First-principles data

Task: estimate the DFT (r2SCAN) result for CoNi2Sb8 (space group P-1).
Answer: incompressibility 82 GPa

Q: What does EAM (force field) give for Ta7Pd6 (space group R-3m)?
A: The c44 is 26.83 GPa, the ν_H is 0.400, the v_L (polycrystal) is 4.219 km s⁻¹, the polycrystalline transverse sound velocity is 1.722 km s⁻¹ and the θ_D from elastic constants is 223.8 K.